{"formula": "Sr3AsBi", "sg": "Pmmn", "xc": "WC", "remark": "doubtful: it includes the strain energy of another functional's geometry", "enthalpy of formation [eV atom⁻¹]": -1.04}
{"formula": "Cu4PtCo", "sg": "P-3m1", "xc": "DFT-LDA", "remark": "doubtful: it includes the strain energy of another functional's geometry", "enthalpy of formation [eV atom⁻¹]": 0.09}
{"formula": "Sc4HfAl2", "sg": "R-3m", "xc": "PET-OMat-S (machine-learned potential)", "enthalpy of formation [eV atom⁻¹]": -0.21}
{"formula": "Bi2RuTiO8", "sg": "Amm2", "xc": "DFT-LDA", "remark": "doubtful: it includes the strain energy of another functional's geometry", "enthalpy of formation [eV atom⁻¹]": -1.90}
{"formula": "Zn6HgMgS4Se4", "sg": "Fmm2", "xc": "MS2", "remark": "doubtful: it includes the strain energy of another functional's geometry", "enthalpy of formation [eV atom⁻¹]": -0.74}
{"formula": "Cu3SeSCl2", "sg": "C2", "xc": "r²SCAN", "enthalpy of formation [eV atom⁻¹]": -0.30}
{"formula": "Al8W3", "sg": "C2/m", "xc": "r²SCAN", "enthalpy of formation [eV atom⁻¹]": -0.20}
{"formula": "PtIr2Ti3", "sg": "P4/mmm", "xc": "SevenNet-l3i5 (machine-learned potential)", "enthalpy of formation [eV atom⁻¹]": -0.90}
{"formula": "TiHf3Te8", "sg": "R-3m", "xc": "rev-vdW-DF2", "enthalpy of formation [eV atom⁻¹]": -0.82}
{"formula": "In2Zn2Sc2YLa", "sg": "P-4m2", "xc": "PET-OMat-S (machine-learned potential)", "enthalpy of formation [eV atom⁻¹]": -0.35}
{"formula": "GaAgMg2Se4", "sg": "I-42m", "xc": "MS2", "remark": "doubtful: it includes the strain energy of another functional's geometry", "enthalpy of formation [eV atom⁻¹]": -0.88}
{"formula": "Tl2CuAgCl6", "sg": "I4/mmm", "xc": "r²SCAN", "enthalpy of formation [eV atom⁻¹]": -0.90}